DFT results

HISS+SOC predicts that the (11-20) surface of TlCsTe (P3m1) (12.4 Å film) has a theoretical band gap of 1.58 eV. r²SCAN predicts that a neutral Ba vacancy (14-fold site) in Ba3Al5 (P63/mmc) (32-atom cell) has a mean outward shift of the defect site's first shell of neighbours of -0.084 Å and a largest shift of a host atom of 0.525 Å. r²SCAN predicts that a neutral Zn vacancy in YZr2Zn (P4mm) (32-atom cell) has a density of states within about 0.4 eV of the Fermi level of 1.043 states/eV per atom. rVV10 gives MnTa3Se8 (Imm2) (remark: not the ground state) a density of states within about 0.4 eV of the Fermi level of 0.560 states/eV per atom, a spin polarisation near the Fermi level of -13.19 % and a largest spin moment on one atom of 2.400 μB.